La4 Sb3 Se1 (space group P2/c) by r2SCAN+rVV10 => band centre from the Fermi level (filled shells, Sb 5p) -2.28 eV, electrons per atom (filled shells, Se 4p) 4.6, band centre from the Fermi level (filled shells, Se 4p) -4.05 eV
Ca1 Cd2 Rb2 Te4 (space group C2/m) by r2SCAN+rVV10 shifted to the HSE06 gap => refractive index at long wavelengths 2.40, electronic permittivity 5.74, refractive index at 589 nm 2.63, birefringence at long wavelengths 0.077, birefringence at 589 nm 0.110, onset of direct absorption at 1 per μm 2.36 eV
Li2UMoO6 (space group P1) by HSE06 hybrid DFT => calculated band gap 1.5 eV
Hf1 Mg5 Pd6 (space group Immm) by r2SCAN meta-GGA => states at the Fermi level per eV per atom of its element (Hf 5d) 0.92, states at the Fermi level per eV per atom of its element (Pd 4d) 0.19
Gd4 Mo4 O11 (space group Pbam) by r2SCAN+U => mean Bader basin volume (Gd) 14.8 Å³, mean Bader basin volume (Mo) 12.9 Å³, mean Bader basin volume (O) 13.4 Å³
Pd4 Ru1 (space group I4/m) by r2SCAN meta-GGA (remark: metallic, and in good metals electrons carry most of the heat) => bulk over shear modulus 2.88, longitudinal sound speed 4.75 km/s, transverse sound speed 2.31 km/s, mean sound speed 2.60 km/s, Debye temperature 315 K, minimum lattice thermal conductivity 0.86 W/(m K)
Ca3 La1 Tl4 (space group R-3m) by r2SCAN meta-GGA => mean Bader basin volume (Ca) 15.8 Å³, mean Bader basin volume (La) 26.0 Å³, mean Bader basin volume (Tl) 40.8 Å³
Ca2 In1 Ir1 O6 (space group P2_1/c) by r2SCAN meta-GGA => field gradient Vzz (Ca) -3.01 ×10²¹ V/m², field gradient's asymmetry (Ca) 0.59, quadrupole coupling size (Ca) 2.97 MHz, highest NQR line (Ca) 0.613 MHz, field gradient Vzz (In) 6.57 ×10²¹ V/m², field gradient's asymmetry (In) 0.66